Computed values

A Si atom occupying a B lattice site in h-BN (at the measured lattice, charge +1, atom: N with 2 B at 1.44 Å and 1 Si at 1.66 Å, 1.7 Å from the defect) was studied in r2SCAN, where its Bader charge of N (ground state) equals -2.25 e and its change in the Bader charge of N (from the perfect crystal) equals -0.03 e.